B2GP-PLYP-D3(BJ)//ωB97X-D3(BJ) run on gas-phase dissociation Si(NHtBu) → Si + NHtBu (remark: not checked against measurements) finished: dissociation energy at 0 K = 4.18 eV
PBE0-D3(BJ)//ωB97X-D3(BJ) run on gas-phase dissociation PCl2(OEt) → PCl(OEt) + Cl (remark: not checked against measurements) finished: dissociation energy at 0 K = 3.54 eV
CCSD(T)//ωB97X-D3(BJ) run on gas-phase dissociation TeMe(vinyl) → TeMe + C2H3 (remark: not checked against measurements) finished: dissociation energy at 0 K = 2.62 eV
PBE0-D3(BJ)//ωB97X-D3(BJ) run on unimolecular decomposition of Ge(O)H(g) to GeH(g) and O(g) (remark: not checked against measurements) finished: dissociation energy at 0 K = 4.47 eV
ωB97M-V//ωB97X-D3(BJ) run on gas-phase dissociation Si(CH2Ph)Cl3 → SiCl3 + CH2Ph (remark: not checked against measurements) finished: dissociation energy at 0 K = 3.54 eV
CCSD(T)//ωB97X-D3(BJ) run on gas-phase dissociation SiH3(NMe2) → SiH3 + NMe2 (remark: not checked against measurements) finished: dissociation energy at 0 K = 3.83 eV
r2SCAN-D4//ωB97X-D3(BJ) run on gas-phase dissociation InMe(NEt2) → In(NEt2) + CH3 (remark: not checked against measurements) finished: dissociation energy at 0 K = 0.70 eV
r2SCAN-D4//ωB97X-D3(BJ) run on gas-phase dissociation TiCpMe2 → TiMe2 + Cp (remark: not checked against measurements) finished: dissociation energy at 0 K = 3.99 eV
B2GP-PLYP-D3(BJ)//ωB97X-D3(BJ) run on cleavage of the ZrCl3–OAc bond in gas-phase ZrCl3(OAc) (remark: not checked against measurements) finished: dissociation energy at 0 K = 5.37 eV
B2GP-PLYP-D3(BJ)//ωB97X-D3(BJ) run on the gas-phase dissociation ZnF → Zn + F (remark: not checked against measurements) finished: dissociation energy at 0 K = 2.93 eV
B2GP-PLYP-D3(BJ)//ωB97X-D3(BJ) run on unimolecular decomposition of HfCl(NH2)3(g) to Hf(NH2)3(g) and Cl(g) (remark: not checked against measurements) finished: dissociation energy at 0 K = 5.54 eV
ωB97M-V//ωB97X-D3(BJ) run on unimolecular decomposition of MnOBr2(g) to MnBr2(g) and O(g) (remark: not checked against measurements) finished: dissociation energy at 0 K = 2.12 eV
CCSD(T)//ωB97X-D3(BJ) run on dissociation of gaseous Co(SiH3) into Co and SiH3 (remark: not checked against measurements) finished: dissociation energy at 0 K = 2.57 eV
CCSD(T)//ωB97X-D3(BJ) run on the gas-phase dissociation ReH4 → ReH3 + H (remark: not checked against measurements; a ground state's spin is unsure) finished: dissociation energy at 0 K = 2.73 eV
ωB97M-V//ωB97X-D3(BJ) run on cleavage of the CF3–O2 bond in gas-phase CF3OO, parent molecule: trifluoromethylperoxyl radical (remark: not checked against measurements) finished: dissociation energy at 0 K = 1.72 eV
B2GP-PLYP-D3(BJ)//ωB97X-D3(BJ) run on unimolecular decomposition of SnHF(g) to SnF(g) and H(g) (remark: not checked against measurements) finished: dissociation energy at 0 K = 2.46 eV
CCSD(T)//ωB97X-D3(BJ) run on gas-phase dissociation ZnMe(NCO) → ZnMe + NCO (remark: not checked against measurements) finished: dissociation energy at 0 K = 4.77 eV
B2GP-PLYP-D3(BJ)//ωB97X-D3(BJ) run on gas-phase dissociation Bi(OMe)3 → Bi(OMe)2 + OCH3 (remark: not checked against measurements) finished: dissociation energy at 0 K = 2.80 eV
PBE0-D3(BJ)//ωB97X-D3(BJ) run on unimolecular decomposition of TiO(OH)2(g) to Ti(OH)2(g) and O(g) (remark: not checked against measurements) finished: dissociation energy at 0 K = 6.60 eV
r2SCAN-D4//ωB97X-D3(BJ) run on gas-phase dissociation SnH2(NMe2)2 → SnH2(NMe2) + NMe2 (remark: not checked against measurements) finished: dissociation energy at 0 K = 2.09 eV
r2SCAN-D4//ωB97X-D3(BJ) run on gas-phase dissociation nPrOH → CH3CH2CHOH + H, parent molecule: 1-propanol (remark: not checked against measurements) finished: dissociation energy at 0 K = 3.78 eV
CCSD(T)//ωB97X-D3(BJ) run on cleavage of the SnH2(OH)–OH bond in gas-phase SnH2(OH)2 (remark: not checked against measurements) finished: dissociation energy at 0 K = 4.03 eV
PBE0-D3(BJ)//ωB97X-D3(BJ) run on unimolecular decomposition of NbF5(g) to NbF4(g) and F(g) (remark: not checked against measurements) finished: dissociation energy at 0 K = 5.18 eV
B2GP-PLYP-D3(BJ)//ωB97X-D3(BJ) run on unimolecular decomposition of RuO2F(g) to RuOF(g) and O(g) (remark: not checked against measurements; a ground state's spin is unsure; spin-contaminated) finished: dissociation energy at 0 K = 5.07 eV
CCSD(T)//ωB97X-D3(BJ) run on the gas-phase dissociation SiH2(AsH3) → SiH2 + AsH3 (remark: not checked against measurements) finished: dissociation energy at 0 K = 0.73 eV
B2GP-PLYP-D3(BJ)//ωB97X-D3(BJ) run on the gas-phase dissociation BCl2(dmp) → BCl(dmp) + Cl, dmp: 3-dimethylaminopropyl (remark: not checked against measurements) finished: dissociation energy at 0 K = 5.03 eV
r2SCAN-D4//ωB97X-D3(BJ) run on the gas-phase dissociation ScOCl → ScO + Cl (remark: not checked against measurements) finished: dissociation energy at 0 K = 4.84 eV
ωB97M-V//ωB97X-D3(BJ) run on gas-phase dissociation 4-ClC6H4NH2 → C6H5ClN (SMILES [NH]c1ccc(Cl)cc1) + H, parent molecule: 4-chloroaniline (remark: not checked against measurements) finished: dissociation energy at 0 K = 3.87 eV
r2SCAN-D4//ωB97X-D3(BJ) run on unimolecular decomposition of MoOClI(g) to MoOI(g) and Cl(g) (remark: not checked against measurements) finished: dissociation energy at 0 K = 4.49 eV
ωB97M-V//ωB97X-D3(BJ) run on cleavage of the Ge(NH2)3–NH2 bond in gas-phase Ge(NH2)4 (remark: not checked against measurements) finished: dissociation energy at 0 K = 3.76 eV
B2GP-PLYP-D3(BJ)//ωB97X-D3(BJ) run on unimolecular decomposition of CoBr(CO)(g) to Co(CO)(g) and Br(g) (remark: not checked against measurements) finished: dissociation energy at 0 K = 4.35 eV
B2GP-PLYP-D3(BJ)//ωB97X-D3(BJ) run on cleavage of the Pt(CO)2–PF3 bond in gas-phase Pt(CO)2(PF3) (remark: not checked against measurements) finished: dissociation energy at 0 K = 1.09 eV